First-principles data

According to DFT-PBEsol, a single phosphorus atom on the (111) face of rhodium (remark: the same calculation in r2SCAN+rVV10 missed its lab check on barriers) has a hopping barrier along the easiest diffusion direction of 0.440 eV.
According to r2SCAN+rVV10, the band of the bend of SiH bonded to Ge and two Si (2 modes per cell) at the reacting site after the step Si2H6(g) → Si2H5* + H* (at the two atoms of one dimer (bare Si and bare Ge)) on otherwise H-passivated Si(001)-(2×1) surface (2.4 nm² supercell) (remark: not checked against measurements; the product may have lower forms) has a surface-normal component of the infrared intensity per cell of 0.9 km/mol.
At the r2SCAN+rVV10//rev-vdW-DF2 level, adsorbed Co(Me-amd) → adsorbed Co + adsorbed Me-amd on a mixed-terminated (Co/Si) CoSi$_2$(110) slab (Me-amd: N,N'-dimethylacetamidinate) (remark: this method puts whole depositions too far uphill) shows an energy of reaction with all species adsorbed separately of -0.48 eV.
At the hybrid DFT (HSE06) level, gallium at the indium position paired with carbon at the oxygen position in c-In$_2$O$_3$ (charge +3, spin 1/2, on the In site with 6 O at a mean 2.19 Å, about C1 symmetry, nucleus: In with 5 O at 2.09 to 2.20 Å, with the most spin) (remark: probably depends on the cell's size) shows a C$_Q$(¹¹⁵In) of 199 MHz, an asymmetry parameter η of 0.53, an atomic spin population (Voronoi partitioning) of 0.089 electrons, a spin-up minus spin-down s occupation in the atom's PAW sphere of 0.029 electrons, an integrated p spin density inside the atomic PAW sphere of 0.009 electrons and a N$_d$↑ − N$_d$↓ in the atom's PAW sphere of 0.003 electrons.
According to HISS, an O-vacancy–2H complex near the interface of an orthorhombic Hf$_{0.5}$Zr$_{0.5}$O$_2$(100) layer on amorphous SiO$_2$ (within orthorhombic-phase Hf$_{0.5}$Zr$_{0.5}$O$_2$ at a distance of 1.8 Å from interface 1) (remark: one site in one model; the defect moves or rebonds away from this site; the passivant doesn't stay bonded at the defect; not checked against measurements) has a reaction energy for defect passivation by H$_2$ molecules (negative for exothermic), Fermi level at gap centre of orthorhombic-phase Hf$_{0.5}$Zr$_{0.5}$O$_2$ of -0.53 eV.
At the PBEsol at r2SCAN's lattice level, hydrogen in an interstitial position in zincblende GaSb (F-43m) (C3v-symmetric defect, net charge +1) shows a H–Sb bond length at the defect (64-site supercell, single k-point) of 1.791 angstrom.
At the transition-state theory on r2SCAN+rVV10 level, an isolated Ti adatom at the B-type step (triangular microfacet) on Cu(111) (remark: this method missed its lab check on barriers; only a scale, as the barrier is under 3 kT) shows a Γ$_{hop}$ per path on the terrace at 25 °C of 8.4e+11 s⁻¹, a Γ$_{hop}$ per path on the terrace at 100 °C of 9.8e+11 s⁻¹, a Γ$_{hop}$ per path on the terrace at 250 °C of 1.2e+12 s⁻¹ and a Γ$_{hop}$ per path on the terrace at 400 °C of 1.3e+12 s⁻¹.
According to rev-vdW-DF2, an ordered monolayer of the sulfonic acid C6H6O3S (R-SO3H → RSO3* + H*, R = phenyl, H* on a surface anion) on bare tetragonal SrTiO3(001), TiO2-ended (grafting density 3.3 molecules/nm², 1 per simulation cell) (remark: this kind of calculation missed its lab check; such tilts were far too large) has a tail tilt angle θ from the surface normal of 41 deg.
According to LDA on PBEsol geometries, W$_{72}$B$_{18}$N$_{10}$ (amorphous) (quenched from the melt) (remark: a learned potential made the glass) has a D(E$_F$) of 0.51 states/(eV atom).
At the PBEsol on rescaled r2SCAN geometries level, O migration by the interstitial mechanism in Mo2C (Pbcn) (remark: not checked against measurements; the lowest interstitial has a host atom off its site, which may take a high barrier to reach; in the undisturbed crystal it would dissolve less, bind to vacancies more strongly and perhaps move faster; reaching this path from the most stable site may cost more) shows a migration barrier for 3D diffusion without ZPE correction of 2.04 eV and an E$_m$ for 3D diffusion (incl. r2SCAN ZPE) of 2.00 eV.
At the DFT (r2SCAN) level, an O atom (bonded to 2 In and 1 Zn; 3.97 Å from the defect) at interstitial H (charge +1; as a hydroxyl; nearest metals Ga at 2.4 Å, Zn at 2.4 Å, Ga at 2.9 Å, Zn at 3.0 Å and In at 3.3 Å) in amorphous 2:1:2 indium-gallium-zinc oxide (remark: such values missed their lab check; a learned potential made the glass) shows a ¹⁷O quadrupolar coupling constant C_Q of 5.15 MHz and an electric field gradient asymmetry parameter of 0.17.
At the DFT (r2SCAN) level, platinum in an interstitial position in wurtzite ZnO (P6$_3$mc) shows a Bader charge of the Pt atom in charge state +1 of 0.25 e and a Bader charge of the Pt atom in charge state 0 of -0.12 e.
According to HSE06 on r2SCAN geometries, a Ga atom (bonded to 4 O; 3.76 Å from the defect) at interstitial H (charge -1; as H on metal; nearest metals Ga at 1.8 Å, In at 1.9 Å, Ga at 3.1 Å, Ga at 3.3 Å and Ga at 3.3 Å) in amorphous 1:3:2 indium-gallium-zinc oxide (remark: such values missed their lab check; a learned potential made the glass; usually not the lowest form at this charge; includes a lasting rearrangement of the glass) has a ⁷¹Ga quadrupolar coupling constant C_Q of -17.1 MHz.
At the LAK on r2SCAN geometries level, an O atom (bonded to 2 In and 1 Zn; 3.92 Å from the defect) at interstitial H (charge -1; as a hydroxyl; nearest metals Zn at 2.4 Å, Zn at 2.5 Å, Zn at 2.7 Å, Zn at 2.8 Å and Zn at 2.8 Å) in amorphous InZnO_x (In/Zn = 1/5) (remark: such values missed their lab check; a learned potential made the glass; it may ionize in a larger cell; metals trap two of the electrons, and in HSE06 such forms are almost never as stable as charge +1) shows a ¹⁷O quadrupolar coupling constant C_Q of 4.87 MHz.
According to r2SCAN on HSE06 geometries, hafnium at the aluminum position paired with hafnium at the aluminum position in θ-Al$_2$O$_3$ (charge +1, spin 1/2, on the Al site with 6 O at a mean 1.93 Å and the Al site with 6 O at a mean 1.93 Å, about Cs symmetry, nucleus: Al with 6 O at 1.83 to 2.05 Å, 3.15 Å from the atom with the most spin) has a ²⁷Al quadrupolar coupling constant of 5.01 MHz and an atomic spin population (Voronoi partitioning) of 0.002 electrons.
At the LAK on r2SCAN geometries level, an O atom (bonded to 1 In, 1 Ga and 2 Zn at 1.86 to 2.16 Å) in amorphous 5:1:3 indium-gallium-zinc oxide (pristine structure from quench run 5) (remark: such values missed their lab check; a learned potential made the glass) shows a ¹⁷O quadrupolar coupling constant C_Q of -1.98 MHz.
At the rev-vdW-DF2 level, the reaction Ir(C2H4)2(acac)* → Ir(CH3C(O)CC(CH3)O)(C2H4)2* + H* on Ir(111) precovered with 15.5 Zn per nm² (1.61 nm² cell, acac: acetylacetonate) (remark: the barrier may be far too high, as the path may not begin at the reactant's lowest pose) shows a carbon-hydrogen distance in the activated complex (bond being broken) of 1.77 angstrom, a magnitude of the imaginary vibrational wavenumber at the saddle point, slab kept rigid of 763 cm⁻¹, a Q$_{ads}$^TS (Bader, net) of -1.30 e and a ΔE$_{ZPE}$‡ for the forward reaction of -0.26 eV.
According to r2SCAN+rVV10, rock salt Al0.67Sc0.33N with As on 2.08% of the anion sites (zero stress, one Al$_{32}$Sc$_{16}$N$_{47}$As special quasirandom structure (SQS)) has an average QTAIM atomic charge of Al of 2.52 e, an average QTAIM atomic charge of Sc of 1.89 e, an average QTAIM atomic charge of N of -2.31 e and an average QTAIM atomic charge of As of -2.16 e.
According to r2SCAN + T-matrix and Boltzmann transport, oxygen in an interstitial position in w-InN (charge state +1, 1 unpaired electron, free-carrier scattering neglected, defect concentration 1×10²⁰ cm⁻³, directionally averaged) (remark: this method missed its lab check on dopants that give free carriers; the defect's scattering is probably a little low; leaves out scattering by the defect's spin or reorientation; rough, as an atom is too loosely held to be harmonic) has a thermal conductivity (lattice part, 200 K) of 76.6 W/m-K, a thermal conductivity (lattice part, 400 K) of 43.8 W/m-K and a thermal conductivity (lattice part, 600 K) of 31.0 W/m-K.
According to hybrid DFT (HSE06), Cd on Ga's site next to a vacancy of P in zinc-blende GaP (F-43m) (in its lowest form at each charge) (remark: the spin is unsure; not checked against measurements) has a ΔE$_f$ (q = -2, E$_F$ = E$_{VBM}$) at a hydrostatic volume change ΔV/V$_0$ = -1.5% of -119 meV, a ΔE$_f$ (q = -2, E$_F$ = E$_{VBM}$) at a hydrostatic volume change ΔV/V$_0$ = +1.5% of 100 meV, a change in defect formation energy at -2% biaxial strain in the (001) plane, most favorable orientation, charge state -2, Fermi level at the VBM of -705 meV, a change in defect formation energy at +2% biaxial strain in the (001) plane, most favorable orientation, charge state -2, Fermi level at the VBM of -291 meV, a ΔE$_{form}$ (-1% strain, uniaxial stress ∥ [110], q = -2, E$_F$ at VBM, most stable orientation) of -260 meV and a ΔE$_{form}$ (+1% strain, uniaxial stress ∥ [110], q = -2, E$_F$ at VBM, most stable orientation) of -100 meV.
According to DFT-PBEsol, randomly placed Ru atoms on Al sites in Al$_3$Sc (Pm-3m) (5.8 defects per 100 lattice sites, i.e. 8% of the Al sublattice) has a root-mean-square displacement of atoms from their ideal lattice positions of 0.09 angstrom and a largest principal strain against the perfect crystal at equal volume, in any cell, uncertain by up to 2 points of 0.1 %.
According to HSE06-D3(BJ) on r2SCAN+rVV10 geometries, a lone H atom on free-standing monolayer h-BN with a four-atom defect hole consisting of one B site and its three neighbouring sites (remark: r2SCAN+rVV10 missed the one such barrier measured; bonds of the sheet break open; partly strain, at r2SCAN+rVV10's lattice constant) has an energy at the translocation transition state referenced to the gas-phase atom of -1.40 eV, a saddle-point energy for passage through the sheet, referenced to ½ H$_2$ of 0.86 eV and a transmission transition-state energy referenced to the adsorbed atom on the undefected layer of -1.38 eV.
According to HISS, S on N's site next to a vacancy of N in wurtzite GaN (P63mc) (net spin 1 μB at charge +1 and 0 μB at charge 0) (remark: such values missed their lab check) has a PL FWHM (0 K, hole capture, initial charge 0) of 0.41 eV.
According to r2SCAN ΔSCF, an In atom (with a share of the trapped electrons; neighbours O at 2.08 and 2.13 Å; nearest metal Zn at 2.86 Å; 3.28 Å from the defect) at interstitial H (charge -1; as a hydroxyl; nearest metals Ga at 2.5 Å, Zn at 2.6 Å, Zn at 2.6 Å, Zn at 2.9 Å and Ga at 2.9 Å) in amorphous 1:1:4 indium-gallium-zinc oxide (remark: not checked against measurements; a learned potential made the glass; it may ionize in a larger cell; metals trap two of the electrons, and in HSE06 such forms are almost never as stable as charge +1; without the cell's charged background, about 0.2 eV higher per unit of positive charge) has an In 3d chemical shift in binding energy, referenced to the average of all In sites in the defect-free film of -0.70 eV.
At the r2SCAN+rVV10 on r2SCAN geometries level, cleavage on the (111) plane of BN (F-43m) (cleavage between adjacent B and N planes spaced 1.56 Å apart) (remark: not checked against measurements; the slab has begun to turn into another phase; may depend on the slab's thickness) shows a rigid decohesion energy (sum over both surfaces, no relaxation) of 13.77 J/m².
At the LC-ωPBE-D3(BJ)/SMD//B3LYP-D4 level, the reaction of H3PO4 with AlCl2(H2O)–NH2 (model compound for AlN) that cleaves the Al–N linkage in aqueous solution (3 additional explicit water molecules, 1 M etchant, pathway in which the metal first binds the incoming group) (remark: this method missed its lab check; includes the metal's uptake of water; the metal may hold too few waters) shows a ΔG of the product complex vs. separated reactants (25 °C) of -48.1 kJ mol⁻¹.
At the DD-PBE0 on HSE06 geometries level, Zr on Y's site next to a vacancy of O in cubic Y2O3 (Ia-3) (charge 0, spin 1/2, on the Y site with 6 O at a mean 2.28 Å, about C1 symmetry, nucleus: Y with 5 O at 2.22 to 2.35 Å, 3.76 Å from the atom with the most spin) shows an atomic spin population (Voronoi partitioning) of 0.037 electrons.
At the HSE06 ΔSCF on r2SCAN geometries level, a Ga atom (with a share of the trapped electrons; neighbours O at 1.92, 1.94, 2.00 and 2.04 Å; nearest metal Ga at 2.49 Å; 3.25 Å from the defect) at interstitial H (charge -1; as a hydroxyl; nearest metals Ga at 2.4 Å, In at 2.6 Å, Ga at 2.7 Å, Ga at 2.8 Å and Ga at 3.1 Å) in amorphous InGaO_x (In/Ga = 1/2) (remark: not checked against measurements; a learned potential made the glass; metals trap two of the electrons, and in HSE06 such forms are almost never as stable as charge +1; includes a lasting rearrangement of the glass; without the cell's charged background, about 0.2 eV higher per unit of positive charge) shows a Ga 2p chemical shift in binding energy, referenced to the average of all Ga sites in the defect-free film of -0.26 eV.
According to ωB97X-D3(BJ), gaseous Nb(tBu)Cl4 (name: (tert-butyl)tetrachloroniobium) has a largest Cl–Nb–Cl bond angle of 174 deg.
According to r2SCAN+rVV10, the band of the antisymmetric B-O stretch of OH bonded to B (one mode per cell) at the reacting site before the step B-O-H* + Hf(NMe2)4 → B-O-Hf(NMe2)3* + HNMe2 (earlier: BCl3 binds at O-H and loses Cl as HCl, then H2O replaces the grafted group's Cl with OH, releasing HCl (twice)) on hydroxylated α-cristobalite SiO$_2$(101) (single silanols, 4.9 OH/nm²) (1.6 nm² supercell) (remark: not checked against measurements) has a surface-normal component of the infrared intensity per cell of 8.0 km/mol.
According to DFT (r2SCAN), V on Cu's site in amorphous Cu50Ta50 (mean over sites) (remark: not checked against measurements; a learned potential made the glass; only 2 sites gave a value) has a site-substitution energy against elemental bulk V and Cu of 0.18 eV.
According to PBEsol ΔSCF on HSE06 geometries, a Ga atom (bonded to 3 N at 1.92 to 1.95 Å and 1 O at 1.97 Å; 4.0 Å from the defect's centre; 0.9 Å into the GaN from the interface at the Ga face (0001) of GaN) at an O vacancy (charge +2; 2.5 Å into the amorphous HfO2 from the interface at the Ga face (0001) of GaN) in a stack of HfO$_2$/GaN(0001) interface (remark: atoms' shifts narrowly missed their lab check; one small model of the interface) has an E$_B$(Ga 2p) − ⟨E$_B$⟩(Ga 2p inside defect-free GaN) of 0.65 eV, an initial-state term of the Ga 2p XPS chemical shift, measured from the mean peak position within the GaN layer of the defect-free model of 0.52 eV and a total Ga 2p BE shift minus its initial-state part (ref. mean line inside defect-free GaN) of 0.13 eV.